Sr4SnBiO [Cmcm] by r2SCAN+rVV10 → ΔEf -1.51 eV per atom
Co4Ni7Ir [P-1, No. 2] by r2SCAN → 11 component of the elastic stiffness tensor in Voigt notation 420 GPa, 12 component of the elastic stiffness tensor in Voigt notation 161 GPa, 13 component of the elastic stiffness tensor in Voigt notation 114 GPa, 22 component of the elastic stiffness tensor in Voigt notation 384 GPa, 23 component of the elastic stiffness tensor in Voigt notation 133 GPa, 33 component of the elastic stiffness tensor in Voigt notation 438 GPa
SrTaIr2Al [I-4m2] by r2SCAN → average Sr Bader charge 1.37 e, average Ta Bader charge 1.28 e, average Ir Bader charge -2.28 e, average Al Bader charge 1.91 e
ordered Na0.5Li0.5F [R-3m, No. 166] by r2SCAN shifted to the HSE06 gap → refractive index extrapolated to infinite wavelength 1.35, high-frequency dielectric constant 1.83, index of refraction at 589 nm 1.36, double refraction at long wavelengths 0.001, birefringence value (Δn) at λ = 589 nm 0.001, Abbe number Vd 120
Rh2CoGa [P4/mmm, No. 123] by r2SCAN → ΔEf -0.39 eV per atom
Pd4AuS [C2/c, No. 15] by r2SCAN → density of electronic states at εF 0.52 per eV per atom
KV6O11 [P21, No. 4] by r2SCAN+U shifted to the HSE06 gap → refractive index extrapolated to infinite wavelength 2.75, high-frequency dielectric constant 7.56, index of refraction at 589 nm 3.01, double refraction at long wavelengths 0.427, birefringence value (Δn) at λ = 589 nm 0.428, E_onset (direct absorption, α = 1/μm) 1.65 eV
ScNbNi6 [Pmm2, No. 25] by r2SCAN (remark: metallic, and in good metals electrons carry most of the heat) → B/G 2.52, P-wave velocity VP 5.92 km s⁻¹, shear-wave speed cs 3.02 km s⁻¹, average sound velocity 3.38 km s⁻¹, Debye temperature 436 K, minimal lattice thermal conductivity (k_min) 1.3 W m-1 K-1
Hf2TiAl [Pmma, No. 51] by r2SCAN → orbital-resolved DOS at EF for Hf 5d (eV⁻¹ per Hf atom) 0.53, orbital-resolved DOS at EF for Ti 3d (eV⁻¹ per Ti atom) 0.78, orbital-resolved DOS at EF for Al 3p (eV⁻¹ per Al atom) 0.15
Au2InGe [Pmmn, No. 59] by r2SCAN → calculated bandgap 0.00 eV
K3Ag3Bi2 [R-3m] by r2SCAN+rVV10 → conduction-band effective mass 0.26 mₑ
Ti3CSbN [P-3m1, No. 164] by r2SCAN → number of electrons in occupied 3d states per Ti atom 2.8, Ti 3d-band center vs. EF (occupied states) -3.05 eV, number of electrons in occupied 2p states per C atom 3.4, C 2p-band center vs. EF (occupied states) -3.61 eV, number of electrons in occupied 5s states per Sb atom 1.6, Sb 5s-band center vs. EF (occupied states) -10.37 eV